When a Ga atom (neighbours O at 1.81, 1.84, 1.85 and 1.91 Å; nearest metal Ga at 3.05 Å; 2.23 Å from the defect) at an O vacancy (charge +1; the missing O was bonded to 3 Ga; nearest metals Ga at 1.9 Å, Ga at 2.2 Å, Ga at 2.6 Å, Ga at 2.7 Å and Ga at 2.9 Å) in am-Ga2O3 is calculated with DFT (r2SCAN) (remark: a learned potential made the glass; this form is never the stable one in HSE06), the s-channel spin population in the atom's projector augmented-wave sphere is 0.003 electrons, the p contribution to the atom's net spin in its projector augmented-wave (PAW) sphere is 0.002 electrons and the d-projected spin population within the atomic PAW sphere is 0.001 electrons.
We ran DFT (r2SCAN) on an O atom (neighbours Ga at 1.82 Å (which has 3 O), Ga at 2.01 Å (5 O), In at 2.28 Å (6 O), Zn at 2.28 Å (4 O); 5.49 Å from the defect) at an O vacancy (charge +1; the missing O was bonded to 1 Ga and 3 Zn; nearest metals Zn at 2.1 Å, Zn at 2.2 Å, Zn at 2.5 Å, Ga at 2.5 Å and Ga at 3.1 Å) in amorphous In-Ga-Zn oxide (In:Ga:Zn = 1:3:6) (remark: a learned potential made the glass; this form is never the stable one in HSE06) and found that its s-channel spin population in the atom's projector augmented-wave sphere is 0.003 electrons and its p contribution to the atom's net spin in its projector augmented-wave (PAW) sphere is 0.062 electrons.
We ran LAK on r2SCAN geometries on a Ga atom (neighbours O at 1.80, 1.82, 1.91 and 1.92 Å; nearest metal In at 3.10 Å; 4.67 Å from the defect) at an O vacancy (charge +1; the missing O was bonded to 1 In, 1 Ga and 2 Zn; nearest metals In at 1.9 Å, Zn at 2.3 Å, Zn at 2.4 Å, Ga at 2.7 Å and Zn at 3.6 Å) in low-density non-crystalline InGaZnO4 (mass density 5.24 g/cm³) (remark: a learned potential made the glass; this form is never the stable one in HSE06) and found that its s-channel spin population in the atom's projector augmented-wave sphere is 0.004 electrons, its p contribution to the atom's net spin in its projector augmented-wave (PAW) sphere is 0.003 electrons and its d-projected spin population within the atomic PAW sphere is 0.001 electrons.
We ran HSE06 on r2SCAN geometries on a Ga atom (neighbours O at 1.85, 1.87, 1.91 and 1.94 Å; nearest metal Ga at 2.66 Å; 2.3 Å from the defect) at an O vacancy holding one H (charge 0; as H on metal; the missing O was bonded to 2 Ga and 2 Zn; nearest metals Zn at 1.8 Å, Ga at 1.9 Å, Zn at 2.2 Å, Ga at 2.3 Å and Ga at 3.2 Å) in gallium zinc oxide (amorphous, 5 Ga per 1 Zn) (remark: a learned potential made the glass; this form is never the stable one in HSE06) and found that its s-channel spin population in the atom's projector augmented-wave sphere is 0.025 electrons, its p contribution to the atom's net spin in its projector augmented-wave (PAW) sphere is 0.058 electrons and its d-projected spin population within the atomic PAW sphere is 0.024 electrons.
When an O atom (neighbours Ga at 1.83 Å (which has 4 O), Ga at 1.87 Å (4 O), Zn at 2.02 Å (4 O); 1.45 Å from the defect) at an O vacancy (charge +1; the missing O was bonded to 2 Ga and 1 Zn; nearest metals Ga at 1.6 Å, Zn at 1.9 Å, Ga at 2.5 Å, Ga at 3.0 Å and In at 3.5 Å) in amorphous oxide with a metal composition of In:Ga:Zn = 1:3:2 is calculated with DFT (r2SCAN) (remark: a learned potential made the glass; it may ionize in a larger cell; this form is never the stable one in HSE06), the s-channel spin population in the atom's projector augmented-wave sphere is 0.012 electrons and the p contribution to the atom's net spin in its projector augmented-wave (PAW) sphere is 0.039 electrons.
We ran LAK on r2SCAN geometries on an O atom (neighbours Zn at 2.06 Å (which has 5 O), In at 2.11 Å (4 O), In at 2.14 Å (5 O), Ga at 2.20 Å (5 O); 2.65 Å from the defect) at an O vacancy (charge +1; the missing O was bonded to 1 In, 1 Ga and 2 Zn; nearest metals Zn at 1.8 Å, In at 2.0 Å, Zn at 2.3 Å, Ga at 2.5 Å and Zn at 3.2 Å) in amorphous oxide with a metal composition of In:Ga:Zn = 1:1:2 (remark: a learned potential made the glass; it may ionize in a larger cell; this form is never the stable one in HSE06) and found that its s-channel spin population in the atom's projector augmented-wave sphere is 0.009 electrons and its p contribution to the atom's net spin in its projector augmented-wave (PAW) sphere is 0.074 electrons.
We ran LAK on r2SCAN geometries on an In atom (neighbours O at 2.06, 2.09, 2.09 and 2.10 Å; nearest metal Ga at 3.18 Å; 2.3 Å from the defect) at an O vacancy (charge +1; the missing O was bonded to 4 In; nearest metals In at 2.0 Å, In at 2.3 Å, In at 2.6 Å, In at 3.4 Å and In at 3.9 Å) in amorphous In-Ga oxide (In:Ga = 3:1) (remark: a learned potential made the glass; it may ionize in a larger cell; this form is never the stable one in HSE06) and found that its s-channel spin population in the atom's projector augmented-wave sphere is 0.018 electrons, its p contribution to the atom's net spin in its projector augmented-wave (PAW) sphere is 0.012 electrons and its d-projected spin population within the atomic PAW sphere is 0.006 electrons.
When an H atom (neighbours Zn at 1.73 Å (which has 4 O), Zn at 1.92 Å (4 O); nearest O at 2.49 and 2.51 Å) with the most spin in its sphere at interstitial H (charge 0; as H on metal; nearest metals Zn at 1.7 Å, Zn at 1.9 Å, Zn at 2.9 Å, Zn at 3.0 Å and Ga at 3.1 Å) in gallium zinc oxide (amorphous, 1 Ga per 2 Zn) is calculated with DFT (r2SCAN) (remark: a learned potential made the glass; this form is never the stable one in HSE06), the s-channel spin population in the atom's projector augmented-wave sphere is 0.173 electrons.
We ran DFT (r2SCAN) on a Zn atom (neighbours O at 1.92, 1.97, 2.00 and 2.18 Å; H at 1.72 Å; nearest metal Zn at 2.95 Å; 1.72 Å from the defect) at interstitial H (charge 0; as H on metal; nearest metals Zn at 1.7 Å, Zn at 1.8 Å, In at 2.4 Å, Zn at 3.2 Å and In at 3.3 Å) in indium zinc oxide (amorphous, 1 In per 1 Zn) (remark: a learned potential made the glass; the structure isn't a minimum in HSE06; this form is never the stable one in HSE06) and found that its s-channel spin population in the atom's projector augmented-wave sphere is -0.008 electrons, its p contribution to the atom's net spin in its projector augmented-wave (PAW) sphere is 0.002 electrons and its d-projected spin population within the atomic PAW sphere is 0.075 electrons.
We ran DFT (r2SCAN) on an H atom (neighbours Ga at 1.63 Å (which has 4 O), Zn at 1.66 Å (3 O); nearest O at 2.55 and 2.62 Å) at an O vacancy holding one H (charge 0; as H on metal; the missing O was bonded to 2 Ga and 1 Zn; nearest metals Zn at 1.8 Å, Ga at 1.8 Å, Ga at 2.4 Å, Ga at 3.0 Å and Ga at 3.3 Å) in gallium zinc oxide (amorphous, 2 Ga per 1 Zn) (remark: a learned potential made the glass; this form is never the stable one in HSE06) and found that its s-channel spin population in the atom's projector augmented-wave sphere is 0.001 electrons.
When a Zn atom (neighbours O at 1.95, 2.00, 2.01 and 2.02 Å; nearest metal Ga at 2.84 Å; 4.79 Å from the defect) at an O vacancy (charge +1; the missing O was bonded to 1 Ga and 2 Zn; nearest metals Ga at 1.7 Å, Zn at 1.9 Å, Zn at 2.3 Å, Zn at 3.3 Å and Zn at 3.6 Å) in amorphous Ga-Zn oxide (Ga:Zn = 1:5) is calculated with DFT (r2SCAN) (remark: a learned potential made the glass; the structure isn't a minimum in HSE06; this form is never the stable one in HSE06), the s-channel spin population in the atom's projector augmented-wave sphere is 0.002 electrons, the p contribution to the atom's net spin in its projector augmented-wave (PAW) sphere is 0.002 electrons and the d-projected spin population within the atomic PAW sphere is 0.002 electrons.
We ran DFT (r2SCAN) on an In atom (neighbours O at 2.01, 2.07, 2.08 and 2.09 Å; nearest metal Zn at 3.07 Å; 2.09 Å from the defect) at an O vacancy (charge +1; the missing O was bonded to 2 In and 1 Zn; nearest metals In at 2.0 Å, In at 2.1 Å, Zn at 2.3 Å, Zn at 2.9 Å and Ga at 3.6 Å) in amorphous oxide with a metal composition of In:Ga:Zn = 2:1:2 (remark: a learned potential made the glass; it may ionize in a larger cell; this form is never the stable one in HSE06) and found that its s-channel spin population in the atom's projector augmented-wave sphere is 0.023 electrons, its p contribution to the atom's net spin in its projector augmented-wave (PAW) sphere is 0.019 electrons and its d-projected spin population within the atomic PAW sphere is 0.008 electrons.